First-principles data

Compound & Method & Remark & Valence offset (film less substrate) [eV] & Conduction offset (film less substrate) [eV] \\
\hline
tetragonal NdOBr (001) deposited on Ruddlesden-Popper Ba$_2$ZrS$_4$ (001) & r²SCAN+rVV10 with HSE06 band edges & 4f levels left out & -2.59 & 1.54 \\
chalcopyrite MgGeP$_2$ (110) deposited on tetragonal ZnSiAs$_2$ (110), coincidence cell 2 & r²SCAN+rVV10 with dielectric-dependent hybrid r²SCAN band edges & this method missed its lab check & -0.66 & -0.17 \\